Simulation summary

When CaAlTaO5 [P21/c] is calculated with r2SCAN shifted to the HSE06 gap, the long-wavelength refractive index is 1.87, the optical dielectric constant is 3.51, the n(589 nm) is 1.91, the static electronic birefringence is 0.013, the birefringence at a wavelength of 589 nm is 0.019 and the Abbe's number is 39.
When monoclinic V2PuNa3S6 [C2/m] is calculated with r2SCAN shifted to the HSE06 gap, the long-wavelength refractive index is 3.43, the optical dielectric constant is 11.8, the static electronic birefringence is 1.457, the birefringence at a wavelength of 589 nm is 1.627, the E_onset (direct absorption, α = 1/μm) is 1.05 eV and the calculated offset of the absorption onset above the band gap is 0.17 eV.
When triclinic NbNiBiO5 [P-1] is calculated with r2SCAN+U shifted to the HSE06 gap, the long-wavelength refractive index is 2.12, the optical dielectric constant is 4.50, the n(589 nm) is 2.18, the static electronic birefringence is 0.060, the birefringence at a wavelength of 589 nm is 0.063 and the Abbe's number is 26.
When monoclinic Al2Ca3As4 [C2/c] is calculated with r2SCAN shifted to the HSE06 gap, the long-wavelength refractive index is 2.89, the optical dielectric constant is 8.37, the n(589 nm) is 3.30, the static electronic birefringence is 0.148, the birefringence at a wavelength of 589 nm is 0.246 and the E_onset (direct absorption, α = 1/μm) is 2.40 eV.
When Li2AtBr [P3m1] is calculated with r2SCAN+rVV10 shifted to the HSE06 gap, the long-wavelength refractive index is 1.82, the optical dielectric constant is 3.32, the n(589 nm) is 1.87, the static electronic birefringence is 0.006, the birefringence at a wavelength of 589 nm is 0.005 and the Abbe's number is 26.
We ran r2SCAN+rVV10 shifted to the HSE06 gap on Ba2SrCa3Te6 [C2/m] and found that its long-wavelength refractive index is 2.39, its optical dielectric constant is 5.73, its n(589 nm) is 2.59, its static electronic birefringence is 0.013, its birefringence at a wavelength of 589 nm is 0.023 and its E_onset (direct absorption, α = 1/μm) is 2.98 eV.
When trigonal RhMgAgF6 [P-31c] is calculated with r2SCAN shifted to the HSE06 gap, the long-wavelength refractive index is 1.64, the optical dielectric constant is 2.68, the n(589 nm) is 1.67, the static electronic birefringence is 0.015, the birefringence at a wavelength of 589 nm is 0.011 and the Abbe's number is 22.
When monoclinic TmTb2Li3Se6 [C2/m] is calculated with r2SCAN shifted to the HSE06 gap, the long-wavelength refractive index is 2.47, the optical dielectric constant is 6.09, the n(589 nm) is 2.64, the static electronic birefringence is 0.110, the birefringence at a wavelength of 589 nm is 0.151 and the E_onset (direct absorption, α = 1/μm) is 3.51 eV.
We ran r2SCAN shifted to the HSE06 gap on rhombohedral AgScSe2O8 [R-3] and found that its long-wavelength refractive index is 1.82, its optical dielectric constant is 3.33, its n(589 nm) is 1.85, its static electronic birefringence is 0.014, its birefringence at a wavelength of 589 nm is 0.014 and its Abbe's number is 44.
When monoclinic NaNi(SO4)F·2H2O [P21/m] is calculated with r2SCAN+U shifted to the HSE06 gap, the long-wavelength refractive index is 1.56, the optical dielectric constant is 2.42, the n(589 nm) is 1.57, the static electronic birefringence is 0.017, the birefringence at a wavelength of 589 nm is 0.018 and the Abbe's number is 76.
When monoclinic C15H22O2 [P21] is calculated with r2SCAN+rVV10 shifted to the HSE06 gap, the long-wavelength refractive index is 1.64, the optical dielectric constant is 2.68, the n(589 nm) is 1.66, the static electronic birefringence is 0.103, the birefringence at a wavelength of 589 nm is 0.112 and the Abbe's number is 42.
When orthorhombic ScMg2PN4 [Pmn21] is calculated with r2SCAN shifted to the HSE06 gap, the long-wavelength refractive index is 2.11, the optical dielectric constant is 4.45, the n(589 nm) is 2.17, the static electronic birefringence is 0.031, the birefringence at a wavelength of 589 nm is 0.037 and the Abbe's number is 27.